When an O vacancy (4.1 Å into the monoclinic HfO2(010) from the electrode's outer plane; nearest its centre are O at 0.5 Å, Hf at 1.9 Å and Hf at 2.2 Å) in a stack of Pt(111)/m-HfO2(010)/Pt(111) MIM stack is calculated with PBEsol on r2SCAN geometries (remark: atoms' shifts narrowly missed their lab check; one small model of the interface; atoms move off their sites; the defect has rebonded away from its first site), the defect-induced O 1s core-level binding-energy shift without final-state effects, for an individual atom 3.4 Å from the defect centre is 0.02 eV, the defect-induced O 1s core-level binding-energy shift without final-state effects, for an individual atom 3.5 Å from the defect centre is 0.10 eV, the defect-induced Hf 4f core-level binding-energy shift without final-state effects, for an individual atom 3.5 Å from the defect centre is 0.09 eV and the defect-induced O 1s core-level binding-energy shift without final-state effects, for an individual atom 3.6 Å from the defect centre is 0.23 eV.
We ran PBEsol on HSE06 geometries on an O vacancy with added N (charge +5; 3.5 Å into the amorphous InGaZnO4 from the interface; nearest its centre are N at 0.0 Å, O at 1.2 Å and O at 1.2 Å) in a stack of all-amorphous Al2O3-on-InGaZnO4 stack (remark: atoms' shifts narrowly missed their lab check; one small model of the interface; includes a wider rearrangement of the stack; an unsure alignment; atoms move off their sites; the defect has rebonded away from its first site) and found that its defect-induced O 1s core-level binding-energy shift without final-state effects, for an individual atom 3.6 Å from the defect centre is 1.48 eV, its initial-state In 3d BE shift due to the defect for the atom with the lower of 2 distinct values 3.7 Å from its center is 0.68 eV and its initial-state contribution to the defect-induced In 3d binding-energy shift ΔE_B, averaged over 2 atoms 3.7 Å from the defect center (algebraically higher of 2 distinct shifts at that distance) is 1.04 eV.